{"formula": "a-As24Ge11.5Sb10Te42S12.5", "xc": "r²SCAN+D3", "remark": "a learned potential made the glass", "energy of formation per atom [eV atom⁻¹]": 0.0149}
{"formula": "amorphous 73La2O3-18Y2O3-9Al2O3 (mol%)", "xc": "r²SCAN+rVV10", "remark": "a learned potential made the glass", "density (d) [g/cm³]": 5.876, "Young's modulus E [GPa]": 82.1, "mean cationic coordination number ⟨CN⟩": 6.18, "bond length (mean) [Å]": 2.390, "ΔE_form [eV atom⁻¹]": -3.64}
{"formula": "glassy ZrHfON (23.4 at.% Zr, 14.4 at.% Hf, 35.5 at.% O and 26.7 at.% N)", "xc": "r²SCAN with HSE06's shift", "remark": "a learned potential made the glass", "theoretical E_g (Tauc) [eV]": 3.17, "n at 633 nm": 2.516}
{"formula": "amorphous Zr84La16 oxide", "xc": "r²SCAN+rVV10", "remark": "a learned potential made the glass", "density (d) [g/cm³]": 5.611, "Young's modulus E [GPa]": 125, "mean cationic coordination number ⟨CN⟩": 6.61, "bond length (mean) [Å]": 2.200, "ΔE_form [eV atom⁻¹]": -3.69}
{"formula": "amorphous Si63N22H8C7 at 2.537 g/cm³", "xc": "r²SCAN+rVV10", "remark": "a learned potential made the glass", "Young's modulus E [GPa]": 158, "bond length (mean) [Å]": 2.051, "ΔE_form [eV atom⁻¹]": -0.234, "hydrostatic pressure P [GPa]": -0.69}
{"formula": "a-SiO1.53N0.313", "xc": "a learned potential", "mass per unit volume [g/cm³]": 2.400, "atom density [atoms/nm³]": 72.16, "mean cationic coordination number": 3.996}
{"formula": "amorphous 50MgO-36SiO2-14SrO (mol%)", "xc": "a learned potential", "mass per unit volume [g/cm³]": 3.076, "atom density [atoms/nm³]": 77.66, "mean cationic coordination number": 4.878}
{"formula": "amorphous 47.5ZnO-42SnO2-10.5Ga2O3 (mol%)", "xc": "r²SCAN", "remark": "a learned potential made the glass", "static relative permittivity ε_r": 14.8}
{"formula": "amorphous 39.9In2O3-36.4ZnO-15.4SnO2-8.4HfO2 (mol%)", "xc": "r²SCAN+rVV10", "remark": "a learned potential made the glass", "density (d) [g/cm³]": 6.711, "Young's modulus E [GPa]": 100, "mean cationic coordination number ⟨CN⟩": 5.32, "bond length (mean) [Å]": 2.108, "ΔE_form [eV atom⁻¹]": -1.86}
{"formula": "amorphous 90.7SiO2-9.3Al2O3 (mol%)", "xc": "r²SCAN+rVV10", "remark": "a learned potential made the glass", "density (d) [g/cm³]": 2.295, "Young's modulus E [GPa]": 70.7, "mean cationic coordination number ⟨CN⟩": 4.00, "bond length (mean) [Å]": 1.639, "ΔE_form [eV atom⁻¹]": -2.97}
{"formula": "a-Hf0.63Y0.23Al0.14O0.889N0.618", "xc": "r²SCAN with HSE06's shift", "remark": "a learned potential made the glass", "theoretical E_g (Tauc) [eV]": 3.55, "n at 633 nm": 2.297}
{"formula": "a-Al0.89Zr0.11O1.131N0.283", "xc": "r²SCAN with HSE06's shift", "remark": "a learned potential made the glass", "theoretical E_g (Tauc) [eV]": 4.60, "n at 633 nm": 1.840}
{"formula": "amorphous 78HfO2-22Ta2O5 (mol%)", "xc": "r²SCAN with HSE06's shift", "remark": "a learned potential made the glass", "theoretical E_g (Tauc) [eV]": 4.73, "n at 633 nm": 2.134}
{"formula": "a-As40Se60", "xc": "r²SCAN+D3", "remark": "a learned potential made the glass", "energy of formation per atom [eV atom⁻¹]": -0.0199}
{"formula": "amorphous 53.3HfO2-21.2Y2O3-25.5TiO2 (mol%)", "xc": "r²SCAN with HSE06's shift", "remark": "a learned potential made the glass", "theoretical E_g (Tauc) [eV]": 4.51, "n at 633 nm": 2.102}
{"formula": "a-Zr0.66Al0.34O1.286N0.363", "xc": "r²SCAN with HSE06's shift", "remark": "a learned potential made the glass", "theoretical E_g (Tauc) [eV]": 3.86, "n at 633 nm": 2.201}
{"formula": "a-Ge33Te37Se20S10", "xc": "r²SCAN with HSE06's shift", "remark": "a learned potential made the glass; this method failed a lab check: Tauc gap, between like materials", "theoretical E_g (Tauc) [eV]": 0.832}
{"formula": "amorphous 53HfO2-47SrO (mol%)", "xc": "r²SCAN", "remark": "a learned potential made the glass", "static relative permittivity ε_r": 15.2}
{"formula": "amorphous 66.7SiO2-13.9P2O5-7.3La2O3-12.1CaO (mol%)", "xc": "r²SCAN with HSE06's shift", "remark": "a learned potential made the glass", "n at 633 nm": 1.574}
{"formula": "amorphous 21.2Al2O3-8.5TiO2-70.3TeO2 (mol%)", "xc": "r²SCAN with HSE06's shift", "remark": "a learned potential made the glass", "theoretical E_g (Tauc) [eV]": 3.71, "n at 633 nm": 2.014}
{"formula": "amorphous 75SiO2-13.1B2O3-11.9Al2O3 (mol%)", "xc": "r²SCAN with HSE06's shift", "remark": "a learned potential made the glass", "theoretical E_g (Tauc) [eV]": 7.21, "n at 633 nm": 1.488}
{"formula": "amorphous Sn64In29Mg7 oxide", "xc": "r²SCAN+rVV10", "remark": "a learned potential made the glass", "density (d) [g/cm³]": 6.516, "Young's modulus E [GPa]": 120, "mean cationic coordination number ⟨CN⟩": 5.77, "bond length (mean) [Å]": 2.088, "ΔE_form [eV atom⁻¹]": -1.83}
{"formula": "amorphous Co63Y25Mo12", "xc": "r²SCAN", "remark": "a learned potential made the glass", "density (d) [g/cm³]": 7.270, "average coordination number Z": 11.9, "bond length (mean) [Å]": 2.812, "ΔE_form [eV atom⁻¹]": 0.0967}
{"formula": "amorphous Ge30Se61Te9", "xc": "r²SCAN with HSE06's shift", "remark": "a learned potential made the glass; this method failed a lab check: Tauc gap, between like materials", "theoretical E_g (Tauc) [eV]": 1.60}
{"formula": "Co67P21Si12 metallic glass", "xc": "r²SCAN", "remark": "a learned potential made the glass", "density (d) [g/cm³]": 7.494, "average coordination number Z": 11.5, "bond length (mean) [Å]": 2.466, "ΔE_form [eV atom⁻¹]": -0.227}
{"formula": "amorphous 55In2O3-45MgO (mol%)", "xc": "r²SCAN with HSE06's shift", "remark": "a learned potential made the glass", "n at 633 nm": 2.045}
{"formula": "amorphous Zn47Ga40Si13 oxide", "xc": "r²SCAN+rVV10", "remark": "a learned potential made the glass", "density (d) [g/cm³]": 4.824, "Young's modulus E [GPa]": 87.4, "mean cationic coordination number ⟨CN⟩": 4.21, "bond length (mean) [Å]": 1.892, "ΔE_form [eV atom⁻¹]": -1.98}
{"formula": "a-Ge27Sb19Se54", "xc": "r²SCAN with HSE06's shift", "remark": "a learned potential made the glass; this method failed a lab check: Tauc gap, between like materials", "theoretical E_g (Tauc) [eV]": 1.04}
{"formula": "amorphous Ge43Sn13Te39Se5", "xc": "r²SCAN with HSE06's shift", "remark": "a learned potential made the glass", "n at 1550 nm": 4.792}
{"formula": "amorphous Zr82Ti18 oxide", "xc": "r²SCAN with HSE06's shift", "remark": "a learned potential made the glass", "theoretical E_g (Tauc) [eV]": 4.44, "n at 633 nm": 2.217}
{"formula": "amorphous Sn56In20Si15Ga9 oxide", "xc": "r²SCAN+rVV10", "remark": "a learned potential made the glass", "density (d) [g/cm³]": 5.960, "Young's modulus E [GPa]": 120, "mean cationic coordination number ⟨CN⟩": 5.49, "bond length (mean) [Å]": 2.025, "ΔE_form [eV atom⁻¹]": -1.95}
{"formula": "amorphous 48.2Al2O3-17.3La2O3-16.4Y2O3-18.2HfO2 (mol%)", "xc": "r²SCAN with HSE06's shift", "remark": "a learned potential made the glass", "theoretical E_g (Tauc) [eV]": 5.81, "n at 633 nm": 1.861}